First-principles data

- polar orthorhombic (Pca21) HfO2 with Mg on 6.25% of the cation sites and compensating vacancies on 3.12% of the O sites, (001) film at -2% biaxial strain, one quasi-random Hf30Mg2O62 cell: HSE06 on r2SCAN+rVV10 geometries (remark: not checked against measurements) calculated band gap (counting any defect levels) 5.5 eV